Computed values

Task: estimate the TASK on r2SCAN geometries result for wurtzite CdS (P63mc) with Ga on 2.78% of the Cd sites (5.5×10²⁰ cm⁻³) (periodic array of neutral dopants, at the undoped r2SCAN+rVV10 lattice, no spin-orbit coupling) (remark: not checked against measurements).
Answer: number of free electrons per dopant 1

Task: estimate the HSE06 on r2SCAN geometries result for Ga-doped wurtzite CdS (P6₃mc) with 6.25% of the Cd sites replaced by Ga (1.2×10²¹ cm⁻³) (periodic array of neutral dopants, at the undoped r2SCAN+rVV10 lattice, no spin-orbit coupling) (remark: not checked against measurements).
Answer: number of free electrons per dopant 1 and calculated band gap of the undoped host 2.218 eV

Q: What does LAK on r2SCAN geometries give for hexagonal ZnO (P63mc) with Bi substituting for 2.78% of the Zn atoms (1.2×10²¹ cm⁻³) (periodic array of neutral dopants, at the undoped r2SCAN lattice, no spin-orbit coupling) (remark: not checked against measurements; one dopant per cell can't show mixed charge states)?
A: The number of free electrons per dopant is 1.

Task: estimate the r²SCAN result for cubic SrTiO3 (Pm-3m) with Ta at 3.7% of the Ti positions and a dopant density of 6.2 × 10²⁰ /cm³ (periodic array of neutral dopants, at the undoped r2SCAN lattice, no spin-orbit coupling) (remark: not checked against measurements; forms that distort the whole host were lower).
Answer: number of free electrons per dopant 1

Q: What does TASK on r2SCAN geometries give for AlAs (F-43m) with Te on 1.56% of the As sites (3.4×10²⁰ cm⁻³) (periodic array of neutral dopants, at the undoped r2SCAN lattice, no spin-orbit coupling) (remark: not checked against measurements)?
A: The number of free electrons per dopant is 1.

Q: What does HSE06 on r2SCAN geometries give for AlAs (F-43m) with S on 3.12% of the As sites (6.8×10²⁰ cm⁻³) (periodic array of neutral dopants, at the undoped r2SCAN lattice, no spin-orbit coupling) (remark: not checked against measurements)?
A: The number of free electrons per dopant is 1 and the calculated band gap of the undoped host is 2.086 eV.

Task: estimate the r²SCAN result for W-substituted cubic SrTiO3 (Pm-3m) ([W] = 1.0×10²¹ cm⁻³, 6.25% of Ti sites) (periodic array of neutral dopants, at the undoped r2SCAN lattice, no spin-orbit coupling) (remark: not checked against measurements).
Answer: number of free electrons per dopant 2